DFT results

Q: What does PBE0-D3(BJ)//ωB97X-D3(BJ) give for the electron-impact fragmentation of NbCl5 gas into the cation NbCl4⁺ and the atomic anion Cl⁻ (remark: not checked against measurements)?
A: The thermochemical threshold energy at 0 K is 7.14 eV.